Simulation summary

formula	space group	system	method	theoretical E_g^dir [eV]
scheelite-type calcium selenate(001) slab	-	11.6 Å thick film	HSE06@PBE	5.504
LuF3 (lutetium fluoride)	P-3c1, #165	(0001) face, 10.3 Å thick film	GGA-PBE	6.759